Simulation summary

With LDA on r2SCAN+rVV10 geometries, we obtain for Sr on the Hf sublattice at the 180° domain boundary on (100) in polar orthorhombic HfO2 (Pca2_1, No. 29) (with the tetragonal pattern reversed and the polar layers in register, charge -2, defect at (0, 0, 0) of the non-polar parent's cell, one defect per 51 Å² of wall, wall moving with oxygen crossing the cation plane) (remark: not checked against measurements) an Eb of the pristine domain wall (same wall area) of 0.124 eV. Calculations on the Σ3 (112)[1-10] symmetric tilt grain boundary in rock-salt TaC with r²SCAN yield a largest interstitial void radius, measured to the nearest nucleus of 2.01 Å. With HSE06, we obtain for interstitial oxygen in amorphous indium zinc oxide (In:Zn = 1:2) (at a site where it rests at charge 0 as a peroxide ion, with O bonded to Zn at 2.00 Å, Zn at 2.07 Å, In at 2.24 Å, and O bonded to In at 2.19 Å, In at 2.51 Å, Fermi level at the conduction band minimum, against ½O2) (remark: a learned potential made the glass; not checked against measurements, and a related check on crystals missed; a single hole may be bound too weakly; one site in one model; a lower form of another sort isn't counted) a formation energy at charge -1 of 0.60 eV. Calculations on an In atom (neighbours O at 2.11, 2.14, 2.15, 2.27 and 2.53 Å; H at 1.87 Å; nearest metal Zn at 2.95 Å; 1.87 Å from the defect) at an O vacancy holding one H (charge 0; as H on metal; the missing O was bonded to 2 In, 1 Ga and 1 Zn; nearest metals Zn at 1.9 Å, Ga at 2.0 Å, In at 2.1 Å, In at 2.2 Å and Ga at 3.7 Å) in amorphous oxide with a metal composition of In:Ga:Zn = 3:1:2 with r²SCAN (remark: a learned potential made the glass; it may ionize in a larger cell; this form is never the stable one in HSE06) yield a s contribution to the local spin moment in the PAW sphere of 0.009 electrons, a p-electron spin moment of the atom within its PAW sphere of 0.009 electrons and a d-projected spin population within the atomic PAW sphere of 0.003 electrons. Calculations on the gas-phase reaction Rh(acac)(cod) → Rh(CH3)(cod) + CH3C(O)CHCO (acac: acetylacetonate, cod: 1,5-cyclooctadiene) with r2SCAN-D4//PBE0-D3(BJ) (remark: not checked against measurements) yield an enthalpy of reaction at 298 K of 303.5 kJ/mol. Calculations on a Pt substitutional on Si in 4H-carborundum (Si_h site, net magnetic moment 3 μB when the charge is -1 and 2 μB when it is -2) with HISS (remark: such values missed their lab check) yield an Eem for electron capture at q = -1 (vertical, if radiative) of 0.40 eV, a vertical photoionization energy for electron emission from charge state -2 of 0.97 eV, a vertical optical emission energy, defect to valence band, charge -2 before capture of 2.72 eV and a vertical optical ionization energy, hole to the valence band, initial charge state -1 of 3.28 eV. Calculations on the aqueous equilibrium [Ru(NH3)5(H2O)]³⁺ ⇌ [Ru(NH3)5(OH)]²⁺ + H⁺ with r2SCAN-D4/SMD//B3LYP-D4 with no outer waters and a literature proton hydration energy (remark: the same calculation in ωB97M-V/SMD missed its lab check; the method's mean absolute error on like measurements is 4.0 log units) yield a pKa (25 °C) of -1.3. Calculations on wurtzite AlN co-doped with Zn (25% of cation sites) and Hf (25% of cation sites) (stress-free, one Al24Zn12Hf12N48 SQS, homogeneous ferroelectric reversal along the path through the layered-hexagonal nonpolar reference) with r2SCAN+rVV10 yield a mean anion displacement between the two polarization states, relative to the cations of 1.096 Å and a Z* of an anion averaged over its travel of -2.96 e. With RPBE on r2SCAN+rVV10 geometries, we obtain for an MFM capacitor at V = 0 (film: Pca21 Hf0.5Zr0.5O2 (001), both electrodes: Rh (110)) (8-cation-layer film, cation-ordered, fcc Rh electrodes strained to the film's lattice, monodomain, sharp interfaces, polarization referenced to the cubic fluorite phase) (remark: the same calculation in HSE06 missed its lab check) an EC − EF at the interface that the polarisation points away from of 2.14 eV, an electron barrier Φe at the interface with positive bound polarization charge of 2.25 eV, a p-type Schottky barrier with polarisation pointing away from the interface of 2.01 eV and an EF − EV at the interface that the polarisation points towards of 1.90 eV. With HSE06 on r2SCAN geometries, we obtain for tin-doped InP (F-43m) with a dopant concentration of 7.3×10²⁰ atoms/cm³ (3.7% of the indium replaced) (without spin-orbit coupling, r2SCAN+rVV10 cell size and shape kept as before doping, periodically spaced neutral dopants) (remark: not checked against measurements) a calculated forbidden energy gap of the dopant-free host of 1.401 eV. With HSE06//r2SCAN+rVV10, we obtain for the reaction O(surface) + 1/2 S2(g) → S(surface) + 1/2 O2(g) on rearranged form of bare β-Ga2O3(010), after replacing 5.1 O per nm² by S (in-plane supercell area: 1.37 nm2) (remark: not checked against measurements) a coverage-averaged reaction energy, 0 → this coverage of 0.68 eV. With HSE06 on r2SCAN geometries (VASP), we obtain for substitutional Ti on the Ge site at the I3 (T2) (0001) stacking fault in hexagonal Ge (germanium) in P63/mmc, no. 194 (net charge 0 e) (remark: not checked against measurements) a segregation energy at the site closest to the fault plane (negative = bound) of 0.081 eV and a segregation energy at the lowest-energy site near the fault (negative = bound) of 0.065 eV.